Task: estimate the DFT (r2SCAN) result for amorphous tin gallium indium oxide (Ga/(Sn+Ga+In) = 0.32, In/(Sn+Ga+In) = 0.13) (remark: a learned potential made the glass).
Answer: static dielectric constant 12.9

Task: estimate the DFT (r2SCAN) result for a-Al0.42Si0.3B0.28O1.65 (remark: a learned potential made the glass).
Answer: static dielectric constant 5.61

Task: estimate the DFT (r2SCAN) result for amorphous In63Al32W5 oxide (remark: a learned potential made the glass).
Answer: static dielectric constant 14.7

Task: estimate the DFT (r2SCAN) result for a-In0.73Zn0.18Zr0.09O1.45 (remark: a learned potential made the glass).
Answer: static dielectric constant 17.4

Q: What does DFT (r2SCAN) give for a-Se0.64Ge0.21Sn0.15 (remark: a learned potential made the glass)?
A: The static dielectric constant is 13.4.

Q: What does DFT (r2SCAN) give for amorphous yttrium aluminum silicon oxynitride (Y0.37Al0.35Si0.28O1.406N0.156) (remark: a learned potential made the glass)?
A: The static dielectric constant is 11.3.

Task: estimate the DFT (r2SCAN) result for a-Se0.7Ge0.14As0.11Sb0.05 (remark: a learned potential made the glass).
Answer: static dielectric constant 10.3

Q: What does DFT (r2SCAN) give for amorphous In43Sn28Hf15Zn14 oxide (remark: a learned potential made the glass)?
A: The static dielectric constant is 15.2.

Q: What does DFT (r2SCAN) give for a-In0.47Zn0.26Sn0.17Zr0.1O1.5 (remark: a learned potential made the glass)?
A: The static dielectric constant is 17.6.

Task: estimate the DFT (r2SCAN) result for a-Se0.58Ge0.42 (remark: a learned potential made the glass).
Answer: static dielectric constant 14.1

Task: estimate the DFT (r2SCAN) result for amorphous aluminum oxynitride (AlO0.913N0.391) (remark: a learned potential made the glass).
Answer: static dielectric constant 8.95

Q: What does DFT (r2SCAN) give for amorphous Zn19Te81 oxide (remark: a learned potential made the glass)?
A: The static dielectric constant is 23.5.

Q: What does DFT (r2SCAN) give for a-Si0.55B0.24P0.21O1.98 (remark: a learned potential made the glass)?
A: The static dielectric constant is 3.98.

Q: What does DFT (r2SCAN) give for amorphous hafnium strontium oxynitride (Hf0.62Sr0.38O1.158N0.308) (remark: a learned potential made the glass)?
A: The static dielectric constant is 16.7.

Task: estimate the DFT (r2SCAN) result for a-Te0.62Ge0.23As0.15 (remark: a learned potential made the glass).
Answer: static dielectric constant 22.3

Q: What does DFT (r2SCAN) give for amorphous silicon boron oxynitride (Si0.94B0.06O1.532N0.292) (remark: a learned potential made the glass)?
A: The static dielectric constant is 4.44.